formula	case	theory	remark	result
otherwise H-covered Si(110)	reaction BH3(g) → BH2* + H* (dissociative adsorption) at two bonded surface atoms (bare Ge and bare Ge), 1.25 nm² cell	rev-vdW-DF2//r²SCAN+rVV10	not checked against measurements	E_ads of the unreacted molecule (negative = bound) -1.06 eV; reaction energy relative to the separated reactants -1.24 eV
gas-phase dissociative electron attachment e⁻ + phenol → Ph + OH⁻	-	PBE0-D3(BJ)//ωB97X-D3(BJ)	not checked against measurements	thermodynamic threshold (T = 0 K) 3.10 eV